Computed values

CuMgP2O7 (No. 2) was studied in r2SCAN meta-GGA, where its vibrational free energy (50 K) equals 93 meV/atom, its vibrational free energy (100 K) equals 92 meV/atom, its vibrational free energy (200 K) equals 85 meV/atom, its vibrational free energy (298 K) equals 73 meV/atom, its vibrational free energy (600 K) equals 2 meV/atom and its vibrational free energy (1000 K) equals -142 meV/atom.